DFT results

- gaseous W(CO)5(CNMe), name: pentacarbonyl(methyl isocyanide)tungsten: r2SCAN-D4//ωB97X-D3(BJ) (remark: not checked against measurements) adiabatic electron affinity (the anion is in loosely held pieces) 0.49 eV, anion vertical detachment energy (the anion is in loosely held pieces) 2.85 eV
- gaseous Co2(CO)8, name: dicobalt octacarbonyl: ωB97M-V//ωB97X-D3(BJ) (remark: not checked against measurements; the double hybrid and the other functionals disagree; spin-contaminated) adiabatic electron affinity 2.01 eV
- gaseous P(NH2)(OtBu)2, name: aminobis(tert-butoxy)phosphine: B2GP-PLYP-D3(BJ)//ωB97X-D3(BJ) (remark: not checked against measurements; the ion is at best metastable) adiabatic electron affinity (the anion is in loosely held pieces) -0.18 eV, anion vertical detachment energy (the anion is in loosely held pieces) 2.88 eV
- gaseous InH3(AsH3), name: (arsine)trihydridoindium: ωB97M-V//ωB97X-D3(BJ) (remark: not checked against measurements) adiabatic electron affinity (the anion is rearranged) 0.57 eV, anion vertical detachment energy (the anion is rearranged) 2.41 eV
- gaseous AlMe2(AsH3), name: (arsine)dimethylaluminium: B2GP-PLYP-D3(BJ)//ωB97X-D3(BJ) (remark: not checked against measurements; another form is lower in this method) adiabatic electron affinity (the anion is in loosely held pieces) 0.62 eV, anion vertical detachment energy (the anion is in loosely held pieces) 1.17 eV
- gaseous OsBr2, name: osmium dibromide: r2SCAN-D4//ωB97X-D3(BJ) (remark: not checked against measurements; this method's vertical and adiabatic electronic energies are in an impossible order, so at least one is poor) adiabatic electron affinity 2.98 eV, anion vertical detachment energy 2.84 eV
- gaseous Co(CO)2(NO)(NH3), name: amminedicarbonyl(nitrosyl)cobalt: r2SCAN-D4//ωB97X-D3(BJ) (remark: not checked against measurements) adiabatic electron affinity (the anion is in loosely held pieces) 1.17 eV